N3≡Ga• dangling bond near the SiO<sub>2</sub>/GaN polar-face interfaces, 0.7 Å into the GaN from interface 1, the Ga face, (0001), of GaN against SiO2, total charge 0, reaction: among the atoms of Ga-H + HF, a step that breaks Ga-H and F-H and forms Ga-F, Ga-H and H-H by RPBE (remark: one path at one site in one model; a more direct path may be much lower; an end point may not be fully relaxed; r2SCAN's zero-point terms may not suit the hybrids; not checked against measurements) -> ΔE<sub>TS</sub> relative to a lone neutral passivated DB and HF gas 0.04 eV